MS1 gives Ca3MgNb2N6 [P1] a formation energy referenced to the C2/c phases of Ca<sub>2</sub>NbN<sub>3</sub> and Mg<sub>2</sub>NbN<sub>3</sub> of 19.99 meV/atom.